We ran SCAN0 on CuAg3Cd2Ge2S4Se4 in C2 and found that its theoretical band gap is 1.98 eV. We ran vdW-DF-cx on Pb3VN3 in Cmcm and found that its theoretical band gap is 0.00 eV.